{"compound": "SnWO5", "space_group": "Pmn21, #31", "method": "PBE", "hole effective mass (harmonic mean over directions) [m_0]": 2.484}
{"compound": "NaBaLaTeO6", "space_group": "F-43m", "method": "r2SCAN", "remark": "doubtful", "hole effective mass (harmonic mean over directions) [m_0]": 1.461}
{"compound": "scandia (Sc2O3)", "space_group": "C2/m, #12", "method": "PBEsol", "hole effective mass (harmonic mean over directions) [m_0]": 2.510}
{"compound": "gallium niobate (GaNbO4)", "space_group": "Pmc21, #26", "system": "applied [100]–[010] shear of +2.25%", "method": "PBEsol", "hole effective mass (harmonic mean over directions) [m_0]": 3.759, "strain energy Es [meV/atom]": 0.846, "tangential stress [GPa]": 0.786}
{"compound": "ScIn2GaN4", "space_group": "Cm", "system": "at 7.5 GPa", "method": "revTPSS", "remark": "doubtful", "hole effective mass (harmonic mean over directions) [m_0]": 1.220}
{"compound": "Ag6GeMoS8", "space_group": "Pm", "method": "PBEsol", "remark": "doubtful", "hole effective mass (harmonic mean over directions) [m_0]": 0.739}
{"compound": "Ti2SiO6", "space_group": "C2, #5", "system": "-3% strain along [001], no Poisson relaxation", "method": "PBEsol", "remark": "doubtful", "hole effective mass (harmonic mean over directions) [m_0]": 2.120}
{"compound": "SrAg2ZrS4", "space_group": "Cmm2", "method": "PBE", "remark": "doubtful", "hole effective mass (harmonic mean over directions) [m_0]": 0.946}
{"compound": "ordered Ga0.2Al0.8P", "space_group": "Imm2, #44", "system": "at 0.5 gigapascals", "method": "revTPSS", "hole effective mass (harmonic mean over directions) [m_0]": 0.334}
{"compound": "BiSb3Te6", "system": "freestanding sheet, both in-plane lattice constants changed by +0.5%", "method": "PBEsol", "remark": "doubtful", "hole effective mass (harmonic mean over directions) [m_0]": 0.612}
{"compound": "Ca2SrP2O8", "space_group": "R-3m", "method": "PBEsol", "remark": "doubtful", "hole effective mass (harmonic mean over directions) [m_0]": 1.861}
{"compound": "Sc2GaAlO6", "space_group": "P-6m2", "method": "SCAN", "hole effective mass (harmonic mean over directions) [m_0]": 1.181}
{"compound": "Al3N2P", "space_group": "Amm2, #38", "method": "PBE+D4", "remark": "doubtful: it relaxed to a cell whose proportions differ from the given one's by over 8%", "hole effective mass (harmonic mean over directions) [m_0]": 1.799}
{"compound": "ordered Sn0.25Ge0.25Si0.5O2", "space_group": "Cmm2, #35", "system": "biaxial ε∥ = -2%, (001) plane", "method": "PBEsol", "hole effective mass (harmonic mean over directions) [m_0]": 1.329, "strain energy Es [meV/atom]": 10.41, "⟨σ∥⟩ (tension positive) [GPa]": -9.125}
{"compound": "MgGaAlO4", "space_group": "Imma, #74", "system": "uniaxial strain ∥ [100]: -2.4%", "method": "PBE+D4", "remark": "doubtful", "hole effective mass (harmonic mean over directions) [m_0]": 1.815}
{"compound": "HfSiO4", "space_group": "C2", "system": "on the lattice of TiSiO4", "method": "PBEsol+U", "remark": "doubtful", "hole effective mass (harmonic mean over directions) [m_0]": 2.671}